We ran GW (G₀W₀@PBEsol) on InSSb in C2/m, no. 12 and found that its calculated band gap is 1.44 eV.
When NiRu$_{5}$ in P$\bar{6}$m2, no. 187 (on the lattice of Ru5Pt) is calculated with HSE, the calculated band gap is 0.00 eV.
When B$_{2}$NP in I$\bar{4}$2d, no. 122 is calculated with DD-r2SCANH, the calculated band gap is 3.49 eV.
We ran PBEsol+D3(BJ) on MgZnO2 in P-4m2 (+2% uniaxial strain along [001], other dimensions held) and found that its calculated band gap is 1.83 eV. In experiments on Mg0.5Zn0.5O (alloy), the band gap is 4.5 eV (film, metastable solid solution).
We ran GW (G₀W₀@HSE06) on ordered BCl$_{1.5}$I$_{1.5}$ in Pm, no. 6 (at 4.5 GPa) and found that its calculated band gap is 4.66 eV.
We ran r2SCAN50 on CdHfO$_{3}$ in R$\bar{3}$, no. 148 (+1.6% biaxial strain in the (10-10) plane) and found that its calculated band gap is 7.77 eV.
We ran B1WC on ordered Al$_{0.5}$Ga$_{0.5}$N in R3m, no. 160 and found that its calculated band gap is 3.80 eV.
We ran HSE06@PBE on NaCl-type CsF (+0.75% biaxial strain in the (001) plane) and found that its calculated band gap is 7.33 eV. In experiments on unstrained CsF (rocksalt, Fm-3m), the band gap is 9.9 eV.
We ran HSE on ordered Ba$_{0.5}$Ca$_{0.5}$AgSn in Imm2, no. 44 (-2.25% biaxial strain in the (100) plane) and found that its calculated band gap is 0.00 eV.
When Sr2YScNi4Zn2 in C222 is calculated with r²SCAN, the calculated band gap is 0.00 eV.
We ran HSE on Al$_{2}$Cu$_{3}$Mo$_{3}$ in P$\bar{4}$m2, no. 115 and found that its calculated band gap is 0.00 eV.
When Ge$_{6}$MoSi$_{5}$ in P3m1, no. 156 is calculated with HSE, the calculated band gap is 0.00 eV.